{"compound": "unsupported (111) nanosheet of 4 cation layers taken from the cubic P-43m polymorph of ZrO2", "system": "bare, held to its symmetry", "method": "r2SCAN on r2SCAN+rVV10 geometries", "remark": "not checked against measurements", "E(parent bulk) − E(monoclinic P21/c bulk) [meV per cation]": 112.2}
{"compound": "free-standing Hf0.5Zr0.5O2 slab (parent phase: tetragonal P42/nmc, orientation: (001), cation layers: 6)", "system": "indexed on a 3.6 × 3.6 × 5.2 Å cell, Hf and Zr in alternate planes, with 1 H2O taken up on each face per 26 Å² cell", "method": "LDA on r2SCAN+rVV10 geometries", "remark": "not checked against measurements", "E(parent bulk) − E(monoclinic P21/c bulk) [meV per cation]": 84.5}
{"compound": "isolated slab with 3 metal-atom layers built from bulk ferroelectric Pca21 HfO2 in the (111) orientation", "system": "polar axis c, with 4 H2O taken up on each face per 45 Å² cell", "method": "LDA on r2SCAN+rVV10 geometries", "remark": "not checked against measurements", "E(parent bulk) − E(monoclinic P21/c bulk) [meV per cation]": 48.6}